{"formula": "transfer of one chlorine atom from NiCl₂* to the surface, leaving NiCl*, on NiAl(110) (Al/Ni-terminated, 3.2 preadsorbed CH₃CH(CH₂)CH₃/nm²)", "case": "0.94 nm² cell", "xc": "rev-vdW-DF2", "remark": "this method puts whole depositions too far uphill; it may split as it lands", "ΔE_rxn (species adsorbed separately) [eV]": -0.26}